DFT results

* molecular O2 at an interstitial site in a-In-Zn-O (In:Zn atomic ratio 5:1), at a void-edge site hosting molecular O2 (S = 1) at q = 0, neither O coordinated to a metal, E_F = E_C, O2 gas reference: HSE06 (relaxed in HSE06) (remark: a learned potential made the glass; not checked against measurements, and a related check on crystals missed; without dispersion; one site in one model; includes a lasting rearrangement of the glass) energy required to form the defect in charge state -1 0.73 eV
* Si(001)-(2×1):H surface, apart from the reacting sites, reaction SiH2* → Si* + H2(g) (elimination from an adsorbed fragment; the group's H leaves with one of its own H atoms) bridging neighbouring atoms of two dimers in one row (Si and Si), cell cross-section 2.36 nm² parallel to the surface: transition-state theory on ωB97M-V//r2SCAN+rVV10 (remark: not checked against measurements) log10 of the rate constant in s⁻¹ at 400 °C -1.4, log10 of the rate constant in s⁻¹ at 600 °C 2.0, log10 of the rate constant in s⁻¹ at 800 °C 4.2, log10 of the rate constant in s⁻¹ at 1000 °C 5.7
* charge-compensated Ga-doped tetragonal Hf0.5Zr0.5O2 (P42/nmc) with Ga on 6.25% of cation sites and vacancies on 1.56% of O sites, ε_xx = ε_yy = -3% referred to the polar phase's (111) plane, this phase's own lowest-energy orientation, one SQS realization, Hf15Zr15Ga2O63: r2SCAN+rVV10 (remark: the tetragonal cell is distorted, and is tetragonal only on average) Bader charge of Ga (average) 2.00 e, Bader charge of Hf (average) 2.72 e, Bader charge of Zr (average) 2.68 e, Bader charge of O (average) -1.35 e
* monoclinic ZrO2 [P21/c], vacancy of O next to a vacancy of Zr, charge -2, on the O site with 3 Zr at 2.05 to 2.16 Å: DFT (r2SCAN) net atomic charge from Bader analysis for one O atom 3.4 Å from the center of the defect -1.30 e, average Bader charge of 2 Zr atoms 3.8 Å from the defect center 2.62 e, net atomic charge from Bader analysis for one O atom 4.1 Å from the center of the defect -1.37 e, net atomic charge from Bader analysis for one Zr atom 4.3 Å from the center of the defect 2.66 e
* w-Al0.67Sc0.33N with Zn at 18.8% of the metal sites and charge-balancing vacancies at 6.25% of the N sites, zero external stress, single Al23Sc16Zn9N45 SQS cell, concerted ferroelectric switching via layered hexagonal geometry: r2SCAN+rVV10 transition-state cell volume normalized per cation site 23.02 Å^3, lattice parameter ratio c/a of the transition-state structure 1.319, calculated band gap (at the transition state) 1.1 eV
* Σ31 (651)[-111] symmetric tilt grain boundary in bcc Mo: DFT (r2SCAN) (remark: this method missed its lab check) GB energy 1.801 J/m2, excess volume divided by interface area, δV 0.21 Å
* gas-phase dissociation RhCp(C2Me2) → RhCp + MeC≡CMe, C2Me2: 2-butyne: PBE0-D3(BJ)//ωB97X-D3(BJ) (remark: not checked against measurements) energy required to break the bond at T = 0 K 2.59 eV
* atomic Cl adsorbed on Si-terminated CoSi2(111) precovered with 2.7 Co per nm², 1.12 nm² cell: rev-vdW-DF2 (remark: this method missed its lab check on clean surfaces) E_ad (negative = bound) -3.30 eV, change in E_ads with respect to the pristine surface (positive = less strongly bound) -0.08 eV
* brookite TiO2 with 4 Sc for Ti and 2 O vacancies in 8 formula units, most stable configuration found, fully relaxed cell, P1 symmetry: r2SCAN+rVV10 (remark: not checked against measurements; the brookite cell is probably only metastable; the brookite cell is partly reconstructed; the brookite cell's phonons weren't tested) average Sc–ligand bond length 2.095 Å, Sc effective coordination number 5.7, average Ti–ligand bond length 1.879 Å, Ti effective coordination number 4.6
* Zn0.67Mg0.33O:Se (wurtzite, 2.08% of anion sites substituted), zero pressure, one Zn32Mg16O47Se SQS, single-domain state: DFT (PBEsol) (remark: not checked against measurements) elastic tensor component C11 193 GPa, elastic tensor component C12 112 GPa, elastic tensor component C13 100 GPa, elastic tensor component C33 184 GPa, elastic tensor component C44 40 GPa
* monoclinic β-Ga2O3 (C2/m) with 4.17% of the Ga atoms replaced by W (1.6×10²¹ cm⁻³), uncharged dopants in a regular array, each next to 6 oxygen atoms, r2SCAN lattice as before doping, mirror-only site symmetry, SOC ignored: LAK on r2SCAN geometries (remark: not checked against measurements; dopant states pin the Fermi level, so the carrier count is an estimate) doping-induced shift of the lowest sublevel of the split conduction band edge (majority spin) -0.316 eV, spectral weight carried by the lowest component of the split majority-spin conduction band edge 8 %, shift of the second-lowest majority-spin component of the split CBM relative to the undoped CBM 0.092 eV, spectral weight of the second-lowest level into which the conduction band edge splits (majority spin) 82 %, shift on doping of the third-lowest level into which the conduction band edge splits (majority spin) 0.274 eV, spectral weight of the third-lowest level into which the conduction band edge splits (majority spin) 7 %
* amorphous InGaO_x (In/Ga = 2/1), In atom (neighbours O at 2.09, 2.09, 2.13, 2.20, 2.37 and 2.38 Å; nearest metal Ga at 3.25 Å; 2.84 Å from the defect) at interstitial H (charge 0; as H on metal; nearest metals In at 2.1 Å, Ga at 2.7 Å, In at 2.8 Å, In at 3.2 Å and Ga at 3.2 Å): LAK on r2SCAN geometries (remark: a learned potential made the glass; the structure isn't a minimum in HSE06; the isotropic part lacks core polarization; this form is never the stable one in HSE06) ¹¹⁵In isotropic hyperfine coupling constant -54.5 MHz, ¹¹⁵In HFCC (smallest-magnitude principal component) -49.6 MHz, principal hyperfine parameter A_ii of ¹¹⁵In (second largest in magnitude) -56.4 MHz, principal hyperfine parameter A_ii of ¹¹⁵In (largest in magnitude) -57.6 MHz
* reaction CH3CH(CH2)NCHCNC(CH2)CH2* + O* → CH3CH(CH)NCHCNC(CH2)CH2* + OH* on the Ni(111) surface: rev-vdW-DF2 stretched C-H bond length in the TS geometry (bond breaking) 1.44 Å, H–O distance in the transition state, forming bond 1.28 Å, absolute value of the transition-state imaginary frequency, frozen slab 1564 1/cm, net Bader charge of the adsorbate at the transition state -1.89 e, ZPVE correction to the forward barrier height -0.14 eV
* vitreous SiO2, one CO molecule, min.-energy site, 1 cell, d(center–nearest atom) = 3.34 Å in pristine glass, min. contact d(C···O) = 3.23 Å: rev-vdW-DF2 on r2SCAN+rVV10 geometries (remark: not checked against measurements; a learned potential made the glass) binding energy of the dissolved species in the host (free gas as zero, negative if bound) -0.33 eV
* wurtzite GaN [P63mc, No. 186], aluminum–fluorine complex (Al_Ga–F_i), most stable configuration of each charge state: DD-r2SCAN (remark: not checked against measurements) (+1/-1) transition level above the valence band 0.83 eV, pressure derivative of the (+1/-1) level position above the valence-band maximum -9 meV/GPa, pressure coefficient of E_C − ε(+1/-1) 47 meV/GPa
* dissociation step *C2H5 → *CH3 + *CH2 on the (0001) facet of Ru: harmonic transition-state theory on r2SCAN+rVV10//rev-vdW-DF2 (remark: the same calculation in rev-vdW-DF2 missed its lab check on barriers) log10 of the rate constant of the forward reaction in s⁻¹ at 200 °C 3.9, log10 of the rate constant of the forward reaction in s⁻¹ at 300 °C 5.6, log10 of the rate constant of the forward reaction in s⁻¹ at 400 °C 6.8, log10 of the reverse rate constant in s⁻¹ at 300 °C, per site at unit coverages 0.3